DFT results

Within r²SCAN, titanium dioxide(B) is found to have a formation energy per atom of -3.33 eV per atom. In experiments on TiO2 (phase not stated), the formation enthalpy is -938.7 kJ/mol (298 K).
The (001) face of titanium nitride (TiN) (thickness t = 10.5 Å) was studied in r²SCAN, where its WF equals 2.74 eV. In the lab, TiN (Fm-3m) shows a work function of 3.75 eV.
Within r²SCAN, Cd substituting for Ga (4-fold site) in GaAlO3 (Cm) (1 in 6) is found to have a total magnetization of the cell of 1 μ_B and a largest on-site spin moment of 0.218 μ_B.
Within PET-MAD-S 1.6+D3(BJ) (machine-learned potential), Sc3InAlN5 (Cm) is found to have a min. optical phonon freq. at Γ (imag. as negative) of -94.07 1/cm.